DFT results

At the r2SCAN level, substitutional W on the Sc site at the Σ5 (310)[001] symmetric tilt grain boundary in L1₂-ordered Al3Sc (energetically preferred site, 1.06 nm² of boundary area per solute atom) shows a distance between the tungsten solute and its closest aluminum neighbor of 2.72 angstrom, a distance between the tungsten solute and its closest scandium neighbor of 3.50 angstrom, a q_Bader of the W solute of -2.93 e and a Voronoi cell volume of the W solute of 16.2 Å3.